Calculated properties

TiO2-II (space group Pbcn), (111) surface; r²SCAN+rVV10; CBM depth below vacuum (semi-local functional) 4.84 eV; IE (semilocal DFT) 7.90 eV [measured: TiO2 (anatase, I41/amd): ionisation energy 7.3 eV (valence band maximum relative to vacuum); TiO2 (phase not stated): electron affinity 4.1 eV]
TlSbO3(0001) (space group #148); r²SCAN+rVV10; CBM depth below vacuum (semi-local functional) 2.66 eV; IE (semilocal DFT) 5.39 eV
antimonyl chloride (SbOCl) (space group #129), (001) face; r²SCAN+rVV10; CBM depth below vacuum (semi-local functional) 5.05 eV; IE (semilocal DFT) 7.16 eV
Sn2SrBr6(201) (space group #12); r²SCAN+rVV10; CBM depth below vacuum (semi-local functional) 3.88 eV; IE (semilocal DFT) 6.89 eV
TlAs4O6I(0001) (space group #191); r²SCAN+rVV10; CBM depth below vacuum (semi-local functional) 3.16 eV; IE (semilocal DFT) 6.20 eV
KHg2(SO3)Cl3 (space group Cmc21), (100) surface; r²SCAN+rVV10; CBM depth below vacuum (semi-local functional) 3.96 eV; IE (semilocal DFT) 7.17 eV
ScOI (space group C2/m), (100) surface; r²SCAN+rVV10; CBM depth below vacuum (semi-local functional) 3.64 eV; IE (semilocal DFT) 5.94 eV
InYF6(010) (space group #11); r²SCAN+rVV10; CBM depth below vacuum (semi-local functional) 4.23 eV; IE (semilocal DFT) 9.80 eV